First-principles data

With LAK with a full core hole on r2SCAN geometries, we obtain for an O atom (neighbours Ga at 1.82 Å (which has 4 O), Zn at 2.04 Å (4 O), In at 2.15 Å (5 O); 4.0 Å from the defect) at an O vacancy (charge 0; the missing O was bonded to 2 In and 1 Zn; nearest metals Zn at 1.6 Å, In at 1.9 Å, In at 1.9 Å, Ga at 3.3 Å and Zn at 3.6 Å) in amorphous InGaZnO4 generated with a cooling rate of 3 K/ps (smeared by 1 eV, energy axis anchored to the peak position measured for ZnO) (remark: such values missed their lab check; a learned potential made the glass) an O K-edge onset energy (σ = 0.25 Mb) of 531.98 eV, an O K-edge XAS centroid (528–548 eV) of 538.34 eV and an energy position E_max of the only O K-edge XAS maximum of 535.2 eV.
Calculations on the mean spectrum of 8 random O atoms in gallium zinc oxide (amorphous, 5 Ga per 1 Zn) (quenched, defect-free, sample ID 2, 1 eV broadening applied, energy calibrant: measured ZnO peak) with r2SCAN with a full core hole (remark: such values missed their lab check; a learned potential made the glass) yield an O K-edge onset energy (σ = 0.25 Mb) of 532.69 eV, an O K-edge XAS centroid (528–548 eV) of 538.85 eV and an energy position E_max of the only O K-edge XAS maximum of 534.7 eV.
Calculations on an O atom (neighbours Zn at 1.83 Å (which has 3 O), Zn at 1.89 Å (5 O), Zn at 1.94 Å (4 O); 3.22 Å from the defect) at an O vacancy (charge +2; the missing O was bonded to 4 Zn; nearest metals Zn at 2.3 Å, Zn at 2.7 Å, Zn at 2.8 Å, Zn at 3.4 Å and Zn at 3.7 Å) in gallium zinc oxide (amorphous, 1 Ga per 5 Zn) (smeared by 1 eV, energy axis anchored to the peak position measured for ZnO) with r2SCAN with half a core hole (remark: such values missed their lab check; a learned potential made the glass) yield an O K-edge onset energy (σ = 0.25 Mb) of 531.09 eV, an O K-edge XAS centroid (528–548 eV) of 538.73 eV, an energy of the 1st of 4 peaks in the oxygen K-edge X-ray absorption spectrum of 532.8 eV, an energy of the 2nd of 4 peaks in the O K-edge XANES of 536.3 eV, an energy of the 3rd of 4 peaks in the O K-edge XAS spectrum of 541.8 eV and an O K-edge XAS peak position (4th of 4 peaks) of 544.5 eV.
Calculations on the mean spectrum of 48 random O atoms in non-crystalline In–Ga–Zn oxide with [In]:[Ga]:[Zn] = 4:2:3 (no defects present, broadening width 1 eV, energy scale anchored to the peak measured in ZnO) with r2SCAN with half a core hole (remark: such values missed their lab check; a learned potential made the glass) yield an O K-edge onset energy (σ = 0.25 Mb) of 531.70 eV, an O K-edge XAS centroid (528–548 eV) of 538.78 eV, an energy of the 1st of 2 peaks in the oxygen K-edge X-ray absorption spectrum of 535.0 eV and an energy of the 2nd of 2 peaks in the O K-edge XANES of 538.2 eV.
With r2SCAN with half a core hole, we obtain for an O atom (neighbours Zn at 1.94 Å (which has 4 O), Zn at 1.99 Å (4 O), Zn at 2.10 Å (5 O), In at 2.15 Å (6 O); 3.1 Å from the defect) at an O vacancy (charge +2; the missing O was bonded to 4 Zn; nearest metals Zn at 2.2 Å, Zn at 2.2 Å, Zn at 2.3 Å, Zn at 2.6 Å and In at 2.9 Å) in indium zinc oxide (amorphous, 1 In per 5 Zn) (smeared by 1 eV, energy axis anchored to the peak position measured for ZnO) (remark: such values missed their lab check; a learned potential made the glass) an O K-edge onset energy (σ = 0.25 Mb) of 531.58 eV, an O K-edge XAS centroid (528–548 eV) of 538.71 eV, an energy of the 1st of 2 peaks in the oxygen K-edge X-ray absorption spectrum of 536.1 eV and an energy of the 2nd of 2 peaks in the O K-edge XANES of 539.4 eV.
With r2SCAN with a full core hole, we obtain for an O atom (neighbours Zn at 1.98 Å (which has 4 O), In at 2.08 Å (5 O), In at 2.15 Å (6 O)) in indium zinc oxide (amorphous, 5 In per 1 Zn) (quenched, defect-free, sample ID 3, 1 eV broadening applied, energy calibrant: measured ZnO peak) (remark: such values missed their lab check; a learned potential made the glass) an O K-edge onset energy (σ = 0.25 Mb) of 531.26 eV, an O K-edge XAS centroid (528–548 eV) of 538.33 eV, an energy of the 1st of 3 peaks in the oxygen K-edge X-ray absorption spectrum of 533.4 eV, an energy of the 2nd of 3 peaks in the O K-edge XANES of 536.9 eV and an energy of the 3rd of 3 peaks in the O K-edge XAS spectrum of 545.6 eV.
Calculations on an O atom (neighbours Ga at 1.83 Å (which has 4 O), Ga at 1.89 Å (4 O), Ga at 1.92 Å (4 O); 2.22 Å from the defect) at an O vacancy (charge +2; the missing O was bonded to 3 Ga; nearest metals Ga at 2.0 Å, Ga at 2.1 Å, Ga at 2.2 Å, Ga at 2.9 Å and Ga at 3.5 Å) in non-crystalline In–Ga–Zn oxide with [In]:[Ga]:[Zn] = 1:4:1 (smeared by 1 eV, energy axis anchored to the peak position measured for ZnO) with LAK with a full core hole on r2SCAN geometries (remark: such values missed their lab check; a learned potential made the glass; includes a lasting rearrangement of the glass) yield an O K-edge onset energy (σ = 0.25 Mb) of 532.69 eV, an O K-edge XAS centroid (528–548 eV) of 538.99 eV, an energy of the 1st of 3 peaks in the oxygen K-edge X-ray absorption spectrum of 534.2 eV, an energy of the 2nd of 3 peaks in the O K-edge XANES of 540.4 eV and an energy of the 3rd of 3 peaks in the O K-edge XAS spectrum of 543.8 eV.
Calculations on the O atom (of those within 4 Å) whose 1s level changes most at an O vacancy (charge 0) in non-crystalline In–Ga–Zn oxide with [In]:[Ga]:[Zn] = 2:3:1 with r2SCAN with a full core hole (remark: such values missed their lab check; a learned potential made the glass; some sites may ionize in a larger cell; some sites include a lasting rearrangement of the glass) yield a mean O K-edge absorption onset over 32 sites (cross-section threshold 0.25 Mb, 1 eV broadening, calibrated to the measured ZnO peak) of 531.83 eV, a lower end of the range of oxygen K-edge onsets across 32 sites (defined at 0.25 Mb, 1 eV spectral broadening, energy axis calibrated with the measured ZnO peak) of 530.68 eV, an onset energy E_onset of the O K absorption edge at 0.25 Mb (largest of 32 site values, 1 eV broadening, calibrated against the measured ZnO peak) of 533.31 eV, an O K-edge onset std. dev. (1σ, 32 sites) of 0.62 eV, a ⟨E_onset⟩ of O K-edge XAS over the 6 sites bound to 2 In and 1 Ga (σ = 0.25 Mb, 1 eV smearing, energy scale set by the measured ZnO peak) of 531.53 eV and an O K-edge XAS onset energy averaged over the 3 sites coordinated by 2 In, 1 Ga and 1 Zn (at a cross section of 0.25 Mb, broadened by 1 eV, aligned to the experimental ZnO peak) of 532.21 eV.
Calculations on an O atom (neighbours Ga at 1.80 Å (which has 4 O), Ga at 1.88 Å (4 O), Zn at 1.95 Å (5 O)) in gallium zinc oxide (amorphous, 1 Ga per 1 Zn) (quenched, defect-free, sample ID 4, 1 eV broadening applied, energy calibrant: measured ZnO peak) with r2SCAN with half a core hole (remark: such values missed their lab check; a learned potential made the glass) yield an O K-edge onset energy (σ = 0.25 Mb) of 532.89 eV, an O K-edge XAS centroid (528–548 eV) of 539.42 eV, an energy of the 1st of 4 peaks in the oxygen K-edge X-ray absorption spectrum of 535.4 eV, an energy of the 2nd of 4 peaks in the O K-edge XANES of 537.2 eV, an energy of the 3rd of 4 peaks in the O K-edge XAS spectrum of 539.3 eV and an O K-edge XAS peak position (4th of 4 peaks) of 542.8 eV.